α-Al2O3 [R-3c], In on Al's site, charge +1, spin 1/2, about C1 symmetry, nucleus: O with 3 Al at 1.86 to 2.06 Å and 1 In at 2.37 Å, with the most spin by DFT-HSE06 → ¹⁷O HFC principal value A_ii (lowest in magnitude) 36.8 MHz, ¹⁷O principal hyperfine coupling constant (middle by magnitude) 37.2 MHz, ¹⁷O HFC principal value A_ii (greatest in magnitude) -213 MHz, core contribution to the ¹⁷O Fermi contact term 70.3 MHz
gaseous AlCl2(dmae), name: dichloro(2-dimethylaminoethoxo)aluminium by binary-encounter-Bethe (BEB) theory on Hartree-Fock orbitals with an ωB97M-V threshold (remark: not checked against measurements) → electron-impact ionization rate constant (Maxwellian EEDF, T_e = 2 eV) 3.1e-16 m³/s, electron-impact ionization rate constant (Maxwellian EEDF, T_e = 3 eV) 3e-15 m³/s, electron-impact ionization rate constant (Maxwellian EEDF, T_e = 5 eV) 2.3e-14 m³/s, electron-impact ionization rate constant (Maxwellian EEDF, T_e = 10 eV) 1.3e-13 m³/s
reaction MgCl(NCO)(g) + e⁻ → MgCl⁻(g) + NCO(g) by B2GP-PLYP-D3(BJ)//ωB97X-D3(BJ) (remark: not checked against measurements) → thermochemical onset at 0 K 3.32 eV
Mo self-diffusion along the Σ13 (431)[-111] symmetric tilt grain boundary in bcc Mo by RPBE (remark: the same calculation in r2SCAN missed its lab check) → Mo vacancy migration energy along [-111] 0.82 eV, Mo vacancy migration energy along [2-57] 0.82 eV, energy barrier for migration of molybdenum self-interstitials parallel to [-111] 0.46 eV, energy barrier for migration of molybdenum self-interstitials parallel to [2-57] 0.46 eV